At the RPBE level, the jump of one solute Cu atom into a neighboring Mo vacancy in Mo (Im-3m) (2.73 Å jump with fractional vector 0.5, 0.5, 0.5) (remark: not checked against measurements) shows an energy barrier of 0.49 eV.
According to RPBE, a single Si self-diffusion hop by the vacancy mechanism in tetragonal pentamolybdenum trisilicide (Mo$_{5}$Si$_{3}$) (I4/mcm) (3.33 Å jump between equivalent Si(8h) sites, fractional displacement (0.17, -0.17, -0.5)) (remark: not checked against measurements) has an energy barrier of 2.76 eV.
At the PBEsol level, the jump of one host Cu atom into a neighboring Cu vacancy in CuAl (C2/m) (2.62 Å jump with fractional vector 0.13, -0.5, -0.01, from the 4i Cu site whose nearest neighbor is Al at 2.38 Å to the 4i Cu site whose nearest neighbor is Al at 2.49 Å, cell with β = 125°) (remark: not checked against measurements) shows an energy barrier of 1.32 eV and an energy barrier of the reverse jump of 1.19 eV.
According to r²SCAN, the jump of one host Al atom into a neighboring Al vacancy in Zr4Al3 (P6/mmm) (2.72 Å jump with fractional vector 0.5, 0.5, 0) (remark: not checked against measurements) has an energy barrier of 1.21 eV.
According to r²SCAN, a single Si self-diffusion hop by the vacancy mechanism in orthorhombic zirconium disilicide (ZrSi$_{2}$) (Cmcm) (diffusion step of 3.47 Å between Si sites, from 4c (closest atom Si, 2.39 Å away) to 4c (closest atom Si, 2.60 Å away), displacement 0, 0.2, -0.5 in lattice coordinates) (remark: not checked against measurements) has an energy barrier of 1.23 eV and an energy barrier of the reverse jump of 1.68 eV.
At the PBEsol level, the jump of one host Ti atom into a neighboring Ti vacancy in Al2Ti (Cmmm) (3.92 Å jump with fractional vector 1, 0, 0, with the a axis shorter than b) (remark: not checked against measurements) shows an energy barrier of 5.11 eV.
According to r²SCAN, the vacancy-mediated jump of one Al solute atom into an adjacent vacant Au site in cubic gold (Au) (Fm$\bar{3}$m) (jump vector (0, 0.5, 0.5) in fractional coordinates, jump length 2.92 Å) (remark: not checked against measurements) has an energy barrier of 0.33 eV.
According to r²SCAN, the jump of one host Al atom into a neighboring Al vacancy in HfAl (Cmcm) (2.62 Å jump with fractional vector 0, 0.14, 0.5) (remark: not checked against measurements) has an energy barrier of 1.05 eV.
According to r²SCAN, a single Si self-diffusion hop by the vacancy mechanism in hexagonal pentatitanium trisilicide (Ti$_{5}$Si$_{3}$) (P6$_{3}$/mcm) (jump vector (-0.22, 0, 0.5) in fractional coordinates, jump length 3.02 Å) (remark: not checked against measurements; not relaxed in its magnetic state) has an energy barrier of 2.31 eV.
At the RPBE level, a single Ti self-diffusion hop by the vacancy mechanism in orthorhombic titanium disilicide (TiSi$_{2}$) (Cmcm) (jump vector (0, 0, 1) in fractional coordinates, jump length 3.57 Å) (remark: not checked against measurements) shows an energy barrier of 5.31 eV.
According to RPBE, the vacancy-mediated jump of one Mg solute atom into an adjacent vacant Ta site in cubic elemental tantalum (Ta) (Im$\bar{3}$m) (jump vector (0.5, 0.5, 0.5) in fractional coordinates, jump length 2.86 Å) (remark: not checked against measurements) has an energy barrier of 0.52 eV.
At the PBEsol level, the vacancy-mediated jump of one Ga solute atom into an adjacent vacant Cu site in cubic copper (Cu) (Fm$\bar{3}$m) (jump vector (0, 0.5, 0.5) in fractional coordinates, jump length 2.53 Å) (remark: not checked against measurements) shows an energy barrier of 0.53 eV.
According to RPBE, the vacancy-mediated jump of one V solute atom into an adjacent vacant Rh site in cubic elemental rhodium (Rh) (Fm$\bar{3}$m) (jump vector (0, 0.5, 0.5) in fractional coordinates, jump length 2.69 Å) (remark: not checked against measurements; not relaxed in its magnetic state) has an energy barrier of 1.48 eV.
According to PBEsol, the vacancy-mediated jump of one Cu solute atom into an adjacent vacant Ir site in cubic iridium (Ir) (Fm$\bar{3}$m) (jump vector (0, 0.5, 0.5) in fractional coordinates, jump length 2.72 Å) (remark: not checked against measurements) has an energy barrier of 0.89 eV.
At the r²SCAN level, the jump of one host Si atom into a neighboring Si vacancy in CaSi2 (R-3m) (3.87 Å jump with fractional vector 0, 1, 0, from the 6c Si site whose nearest neighbor is Si at 2.43 Å to an equivalent one) (remark: not checked against measurements; the jump passes through an intermediate minimum) shows an energy barrier of 1.43 eV.
At the PBEsol level, the vacancy-mediated jump of one Zn solute atom into an adjacent vacant Nb site in cubic columbium (Nb) (Im$\bar{3}$m) (jump vector (0.5, 0.5, 0.5) in fractional coordinates, jump length 2.86 Å) (remark: not checked against measurements) shows an energy barrier of 0.72 eV.
According to RPBE, the jump of one solute Rh atom into a neighboring Al vacancy in Al (Fm-3m) (2.83 Å jump with fractional vector 0, 0.5, 0.5) (remark: not checked against measurements) has an energy barrier of 1.17 eV.
According to r²SCAN, a single Hf self-diffusion hop by the vacancy mechanism in tetragonal dihafnium silicide (Hf$_{2}$Si) (I4/mcm) (jump vector (-0.31, 0, -0.5) in fractional coordinates, jump length 3.3 Å) (remark: not checked against measurements) has an energy barrier of 3.25 eV.
According to RPBE, the vacancy-mediated jump of one Cr solute atom into an adjacent vacant W site in cubic wolfram (W) (Im$\bar{3}$m) (jump vector (0.5, 0.5, 0.5) in fractional coordinates, jump length 2.74 Å) (remark: not checked against measurements) has an energy barrier of 1.34 eV.
At the r²SCAN level, a single Al self-diffusion hop by the vacancy mechanism in rhombohedral Al$_{5}$Mo (R$\bar{3}$c) (migration path within the Al 18e sublattice, length 2.79 Å, fractional vector [-0.66, -0.34, 0]) (remark: not checked against measurements) shows an energy barrier of 0.51 eV.
At the r²SCAN level, a single Sc self-diffusion hop by the vacancy mechanism in cubic ScAl (Pm$\bar{3}$m) (jump vector (1, 0, 0) in fractional coordinates, jump length 3.37 Å) (remark: not checked against measurements; may depend on the cell's size; the crystal distorts easily, so it may depend on the cell) shows an energy barrier of 1.54 eV.
According to RPBE, a single Si self-diffusion hop by the vacancy mechanism in orthorhombic hafnium disilicide (HfSi$_{2}$) (Cmcm) (diffusion step of 3.41 Å between Si sites, from 4c (closest atom Si, 2.58 Å away) to 4c (closest atom Si, 2.39 Å away), displacement -0.5, 0.2, 0 in lattice coordinates) (remark: not checked against measurements) has an energy barrier of 1.63 eV and an energy barrier of the reverse jump of 1.00 eV.
According to RPBE, a single Si self-diffusion hop by the vacancy mechanism in orthorhombic dinickel silicide (Ni$_{2}$Si) (Pnma) (jump vector (-0.5, 0, 0.27) in fractional coordinates, jump length 3.11 Å) (remark: not checked against measurements; may depend on the cell's size) has an energy barrier of 1.90 eV.
At the r²SCAN level, a single Si self-diffusion hop by the vacancy mechanism in tetragonal dizirconium silicide (Zr$_{2}$Si) (I4/mcm) (jump vector (0, 0, -0.5) in fractional coordinates, jump length 2.65 Å) (remark: not checked against measurements) shows an energy barrier of 1.61 eV.